Calculated properties

formula & case & functional & remark & quadrupole coupling C_Q of ²H [MHz] & field-gradient asymmetry η \\
\hline
amorphous In-Ga-O with In:Ga = 2:1 & H atom (of a hydroxyl; nearest O at 0.994 and 1.74 Å; its O has Ga at 1.92 Å (which has 4 O), Ga at 2.17 Å (5 O), In at 2.37 Å (6 O)) at interstitial H (charge +1; as a hydroxyl; nearest metals Ga at 2.2 Å, Ga at 2.5 Å, In at 2.7 Å, In at 2.8 Å and Ga at 2.8 Å) & HSE06 on r²SCAN geometries & such values missed their lab check, which had only other elements; a learned potential made the glass & 0.210 & 0.10 \\